Simulation summary

We ran DFT-r2SCAN on interstitial Ar in TiC [Fm-3m] (another low site, Ar takes a site of C and pushes that atom out, Ar next to 6 Ti and 12 C, host C displaced off the lattice sites, 0.04 Å from the nearest ideal C site) and found that its nearest Ar–Ti separation is 2.42 Å and its nearest Ar–C separation is 3.00 Å.